Computed values

* OH-terminated amorphous HfO2 (6.7 OH nm⁻²), tris(cyclopentadienyl)lanthanum adsorbed on a full inhibitor layer of aniline (bound by aniline + OH* → C6H6N* + H2O; 4.2 per nm²), less one molecule per cell,, 1.19 nm² supercell, gas pressure 10 Pa: transition-state theory on optB88-vdW//r2SCAN+rVV10 (remark: not checked against measurements; one patch of a glass that a learned potential made; with estimated vibrations) log10 of the equilibrium fractional coverage by the intact molecule at 250 °C, ignoring reactions -3.2
* bare TiN(100), reaction [C4H7O]* + Mo(CO)6 → [C4H7O]Mo(CO)5* + CO at a full inhibitor layer of butanal (bound by butanal → C4H7O* + ½ H2; 5.6 per nm²), less one molecule per cell,, 1.78 nm² cell, gas at 10 Pa: transition-state theory on rev-vdW-DF2//r2SCAN+rVV10 (remark: not checked against measurements; an unconfirmed saddle; with estimated vibrations) log10 of the net turnover frequency in s⁻¹ at 150 °C, neglecting competing reactions -24.3, log10 of the net turnover frequency in s⁻¹ at 250 °C, neglecting competing reactions -20.1, log10 of the net turnover frequency in s⁻¹ at 350 °C, neglecting competing reactions -17.1